- Bi2FeCoO8 (No. 65), at 3 GPa: GGA-PBEsol (remark: doubtful) RI at 589 nm 2.786, RI at 193 nm 1.466, Im(ñ) at 193 nm 1.251
- HfZrAg8 (C2/m), +1.2% uniaxial strain along [100]: r2SCAN+SOC DOS near EF (about ±0.2 eV) 0.417 states/eV per atom
- Mo3Zr (No. 225), on the lattice of TiMo3: EAM (force field) longitudinal sound velocity vl (polycrystalline) 6.552 km/s, aggregate shear-wave velocity VS 3.317 km/s, ΘD (elastic) 439.0 K
- In4AsPSb2 (No. 82): HSE06 volume 30.8 Å^3/atom
- Na2InAlTe4 (I-4): WC directionally averaged hole effective mass (harmonic mean) 0.456 m0, Hill shear modulus 5.99 GPa, Young's modulus (Voigt–Reuss–Hill average) 16.24 GPa, elastic tensor component C11 42.76 GPa, elastic tensor component C12 19.35 GPa
- TaLi7O6 (No. 146): r²SCAN onset energy of strong light absorption (abs. coeff. 10/μm) 5.267 eV, reflectance at 589 nm 9.477 %, RI at 589 nm 1.889, Im(ñ) at 589 nm 0.000, RI at 193 nm 1.814, Im(ñ) at 193 nm 1.177
- Ga4AlPN6 (R3): r2SCAN+rVV10 directionally averaged hole effective mass (harmonic mean) 1.225 m0
- Bi2SbTe3 (No. 164): r²SCAN (remark: doubtful: it includes the strain energy of another functional's geometry) enthalpy of formation -0.22 eV/atom